the gas-phase dissociation Ru(Me-amd)(CO)2 → Ru(Me-amd)(CO) + CO (Me-amd: N,N'-dimethylacetamidinato) was studied in B2GP-PLYP-D3(BJ)//ωB97X-D3(BJ) (remark: not checked against measurements), where its bond cleavage energy at 0 K equals 2.49 eV.
gaseous MnBr (name: manganese monobromide) was studied in ωB97X-D3(BJ), where its q_Hirshfeld(Mn) equals 0.33 e, its q_Hirshfeld(Br) equals -0.33 e, its Hirshfeld spin density on Mn equals 5.81 and its Hirshfeld spin density on Br equals 0.19.